Calculated properties

According to r2SCAN, body-centered cubic Mo(111) with one adsorbed N atom in each surface cell (155 Å² surface cell) has a d_Mo-N (mean, added atom–substrate bonds) of 2.07 Å. At the r2SCAN level, bcc Mo(100) under a thin melt-quenched TaN layer (layer of 44 atoms per nm², mean of 2 samples, 159 Å² surface cell) (remark: a learned potential made the layer; the bare face reconstructs in this cell) shows a d_Mo-N (mean, added atom–substrate bonds) of 2.17 Å and a d_Mo-Ta (mean, added atom–substrate bonds) of 3.06 Å. At the r2SCAN level, Si$_3$N$_4$/Mo(211) interface with a thin melt-quenched Si$_3$N$_4$ layer on bcc Mo (layer of 48 atoms per nm², mean of 2 samples, 146 Å² surface cell) (remark: a learned potential made the layer) shows a d_Mo-N (mean, added atom–substrate bonds) of 2.15 Å and a d_Mo-Si (mean, added atom–substrate bonds) of 2.77 Å.